Simulation summary

Mg3CdSn2O8 in C2/m | RS-DDH | calculated largest energy gap near the Fermi level 4.104 eV | calculated energy of the lowest unoccupied state relative to the highest occupied state 4.104 eV
monoclinic ScHf<sub>5</sub>N<sub>6</sub> in C2/m, #12 | MVS | DOS within ~0.4 eV of E<sub>F</sub> 0.284 states/eV per atom